{"formula": "tetragonal YNi₂Zn₄", "sg": "P4₂/mnm", "case": "(001) facet, slab thickness = 4.0 Å", "xc": "r²SCAN", "surface energy per unit area [J/m²]": 1.48}
{"formula": "vacancy-ordered double perovskite cesium hexabromostannate", "case": "(111) facet, slab thickness = 18.7 Å", "xc": "r²SCAN", "surface energy per unit area [J/m²]": 0.08}
{"formula": "BaIrGa2", "sg": "R-3m", "case": "(11-20) surface, 6.4 Å film", "xc": "HSE12", "remark": "doubtful: it includes the strain energy of another functional's geometry", "surface energy per unit area [J/m²]": 1.03}
{"formula": "Zr2Sn", "sg": "I4/mcm", "case": "(101) surface, 4.4 Å film", "xc": "GGA-PBEsol", "surface energy per unit area [J/m²]": 1.59}
{"formula": "orthorhombic FrAuSe", "sg": "Cmcm", "case": "(100) facet, slab thickness = 14.6 Å", "xc": "r²SCAN+D4", "surface energy per unit area [J/m²]": 0.22}
{"formula": "orthorhombic Ag₂TlAsS₄", "sg": "I222", "case": "(100) facet, slab thickness = 10.0 Å", "xc": "LDA", "remark": "doubtful: this method may have relaxed the cell to another structure than the given one", "surface energy per unit area [J/m²]": 0.28}
{"formula": "trigonal TiTa₂WN₄", "sg": "P3m1", "case": "(112̄0) facet, slab thickness = 4.3 Å", "xc": "r²SCAN", "surface energy per unit area [J/m²]": 3.17}
{"formula": "Zr3Rh2AuAl3", "sg": "P-62m", "case": "(10-10) surface, 12.5 Å film", "xc": "GGA-PBEsol", "surface energy per unit area [J/m²]": 2.18}
{"formula": "trigonal InSnBi", "sg": "P3m1", "case": "(112̄0) facet, slab thickness = 8.5 Å", "xc": "HSE12s", "remark": "doubtful: it includes the strain energy of another functional's geometry", "surface energy per unit area [J/m²]": 0.29}
{"formula": "ZrTi6Ge4", "sg": "R-3m", "case": "(0001) surface, 7.0 Å film", "xc": "HSE06", "remark": "doubtful: it includes the strain energy of another functional's geometry", "surface energy per unit area [J/m²]": 1.94}
{"formula": "monoclinic Na₂CrF₄", "sg": "P2₁/c", "case": "(010) facet, slab thickness = 14.0 Å", "xc": "PBEsol+SOC", "remark": "doubtful: it includes the strain energy of another functional's geometry", "surface energy per unit area [J/m²]": 0.40}
{"formula": "GaAl4P2Sb3", "sg": "Cm", "case": "(010) surface, 8.3 Å film", "xc": "r²SCAN", "surface energy per unit area [J/m²]": 0.67}
{"formula": "InAl3P4", "sg": "Cm", "case": "(010) surface, 9.8 Å film", "xc": "r²SCAN", "surface energy per unit area [J/m²]": 0.84}
{"formula": "tetragonal Hf₂Rh₂In", "sg": "P4/mbm", "case": "(100) facet, slab thickness = 7.5 Å", "xc": "N12", "remark": "doubtful: it includes the strain energy of another functional's geometry", "surface energy per unit area [J/m²]": 1.94}
{"formula": "Be4CdTe5", "sg": "I-4m2", "case": "(100) surface, 6.1 Å film", "xc": "r²SCAN", "surface energy per unit area [J/m²]": 0.40}
{"formula": "monoclinic ScHf₂Zn₉", "sg": "C2/m", "case": "(100) facet, slab thickness = 12.5 Å", "xc": "HSE06", "remark": "doubtful: it includes the strain energy of another functional's geometry", "surface energy per unit area [J/m²]": 1.47}
{"formula": "KCaAs", "sg": "P4/nmm", "case": "(100) surface, 5.1 Å film", "xc": "LDA", "remark": "doubtful: it includes the strain energy of another functional's geometry", "surface energy per unit area [J/m²]": 0.44}
{"formula": "monoclinic calcium diselenite", "sg": "C2/c", "case": "(001) facet, slab thickness = 8.0 Å", "xc": "BEEF-vdW", "remark": "doubtful: it includes the strain energy of another functional's geometry", "surface energy per unit area [J/m²]": 0.27}
{"formula": "hexagonal MgYAu₂", "sg": "P6₃/mmc", "case": "(101̄0) facet, slab thickness = 8.0 Å", "xc": "GGA-PBEsol", "surface energy per unit area [J/m²]": 1.50}
{"formula": "rhombohedral Ta₆Mo", "sg": "R3̄", "case": "(101̄1) facet, slab thickness = 8.2 Å", "xc": "mBEEF", "remark": "doubtful: it includes the strain energy of another functional's geometry", "surface energy per unit area [J/m²]": 2.78}
{"formula": "tetragonal NbMo₂", "sg": "I4/mmm", "case": "(001) facet, slab thickness = 19.1 Å", "xc": "optPBE-vdW", "surface energy per unit area [J/m²]": 3.68}
{"formula": "tetragonal SrCrNiP₂", "sg": "I4̄m2", "case": "(100) facet, slab thickness = 7.6 Å", "xc": "LDA", "remark": "doubtful: it includes the strain energy of another functional's geometry", "surface energy per unit area [J/m²]": 1.79}
{"formula": "tetragonal Co₄AgAl₅", "sg": "P4/mmm", "case": "(110) facet, slab thickness = 4.0 Å", "xc": "GGA-PBEsol", "surface energy per unit area [J/m²]": 2.18}
{"formula": "hexagonal ScZn₂", "sg": "P6₃/mmc", "case": "(101̄0) facet, slab thickness = 4.5 Å", "xc": "GGA-PBEsol", "surface energy per unit area [J/m²]": 1.43}
{"formula": "orthorhombic MgHN", "sg": "Ama2", "case": "(110) facet, slab thickness = 5.3 Å", "xc": "r²SCAN", "surface energy per unit area [J/m²]": 1.08}
{"formula": "monoclinic hafnium(IV) nitride", "sg": "C2/m", "case": "(001) facet, slab thickness = 16.2 Å", "xc": "TM", "remark": "doubtful: it includes the strain energy of another functional's geometry", "surface energy per unit area [J/m²]": 1.51}
{"formula": "orthorhombic V₃Mo", "sg": "Cmcm", "case": "(001) facet, slab thickness = 4.3 Å", "xc": "HSE06", "remark": "doubtful: it includes the strain energy of another functional's geometry", "surface energy per unit area [J/m²]": 2.86}
{"formula": "monoclinic SrRuPb₂O₆", "sg": "P2₁/c", "case": "(001) facet, slab thickness = 4.1 Å", "xc": "SevenNet-l3i5 (machine-learned potential)", "surface energy per unit area [J/m²]": 0.53}
{"formula": "orthorhombic NbW₄Mo", "sg": "Amm2", "case": "(010) facet, slab thickness = 9.5 Å", "xc": "HSE06", "remark": "doubtful: it includes the strain energy of another functional's geometry", "surface energy per unit area [J/m²]": 4.14}
{"formula": "tetragonal Nb₂Ir₂In", "sg": "P4/mbm", "case": "(101) facet, slab thickness = 9.6 Å", "xc": "HSE06", "remark": "doubtful: it includes the strain energy of another functional's geometry", "surface energy per unit area [J/m²]": 2.32}
{"formula": "orthorhombic MoCoNi₂", "sg": "Cmcm", "case": "(001) facet, slab thickness = 6.2 Å", "xc": "GGA-PBEsol", "surface energy per unit area [J/m²]": 2.61}
{"formula": "trigonal Ti₆In₂N", "sg": "P3̄m1", "case": "(101̄0) facet, slab thickness = 5.1 Å", "xc": "r²SCAN+D3(BJ)-ATM", "surface energy per unit area [J/m²]": 1.93}